Computed values

PBEsol gives neutral V_Al in ordered Al₀.₇₅Ga₀.₂₅P [P4̄3m, no. 215] (calculated in a cell of 32 atoms) a mean outward NN displacement Δr around the defect of -0.114 Å and a maximum host-atom displacement of 0.115 Å.